Computed values

Calculations on Sn3Si7 (I-4m2) (-0.5% biaxial strain parallel to (001)) with SevenNet-0 (machine-learned potential) yield a strain energy per atom of 0.290 meV per atom and an avg. in-plane stress (+ = tension) of -0.388 GPa. With PBEsol+D3(BJ), we obtain for GaAl2As2Sb (Imm2) (+1.2% biaxial strain parallel to (010)) a strain energy per atom of 3.060 meV per atom and an avg. in-plane stress (+ = tension) of 1.637 GPa. With vdW-DF, we obtain for Mg2C3 (Pnnm) (-3.6% biaxial strain parallel to (001)) a strain energy per atom of 21.06 meV per atom and an avg. in-plane stress (+ = tension) of -6.903 GPa. With DFT (PBEsol), we obtain for Ta2O5 (Cmmm) ((100) biaxial strain, ε∥ = +3.6%, ε⊥ = 0) a strain energy per atom of 59.99 meV per atom and an avg. in-plane stress (+ = tension) of 17.75 GPa. Calculations on akimotoite (MgSiO3) (R-3) (+2.25% shear, axes [11-20] and [0001]) with rigid-ion Morse (force field) yield a strain energy per atom of 0.956 meV per atom and a shearing stress (τ) of 1.476 GPa. Calculations on WMoSn (I4/mmm) ((001) biaxial strain, ε∥ = +1%, ε⊥ = 0) with CHGNet 0.3.0 (machine-learned potential) (remark: doubtful: it relaxed to a cell whose proportions differ from the given one's by over 8%) yield a strain energy per atom of 1.779 meV per atom and an avg. in-plane stress (+ = tension) of 1.448 GPa. Calculations on α-As2Te3 (C2/m) (+2% biaxial strain parallel to (001)) with r2SCAN+D4+SOC yield a strain energy per atom of 3.951 meV per atom and an avg. in-plane stress (+ = tension) of 1.028 GPa. Calculations on CdZn3S3Te (Cm) (+3% [100] uniaxial strain, lateral dimensions fixed) with Stillinger-Weber (force field) yield a strain energy per atom of 7.954 meV per atom and an axial stress under uniaxial loading (tensile positive) of 3.554 GPa. Calculations on 9R-BaSiO3 (+1.2% biaxial strain parallel to (11-20)) with PET-OMat-S (machine-learned potential) yield a strain energy per atom of 3.279 meV per atom and an avg. in-plane stress (+ = tension) of 3.497 GPa. Calculations on ZnCd2C3N6 (C2/m) (+1% biaxial strain parallel to (010)) with PET-MAD-S 1.6 (machine-learned potential) yield a strain energy per atom of 1.603 meV per atom and an avg. in-plane stress (+ = tension) of 2.072 GPa. Calculations on beta-TeO3 ((0001) biaxial strain, ε∥ = +2.4%, ε⊥ = 0) with PET-OMat-S (machine-learned potential) yield a strain energy per atom of 7.479 meV per atom and an avg. in-plane stress (+ = tension) of 4.017 GPa. Calculations on Sc3AlN4 (Pm-3m) (+3% biaxial strain in the (001) plane) with PET-OMat-S (machine-learned potential) yield a strain energy per atom of 23.06 meV per atom and an avg. in-plane stress (+ = tension) of 10.53 GPa.